{"compound": "ordered TiSi0.75Ge0.25", "space_group": "#10", "method": "GGA-PBE", "remark": "doubtful: it includes the strain energy of another functional's geometry", "formation energy from the elements [eV/atom]": -0.50}
{"compound": "Ba3Al2Si2", "space_group": "#71", "method": "PET-OMAD-S (machine-learned potential)", "formation energy from the elements [eV/atom]": -0.37}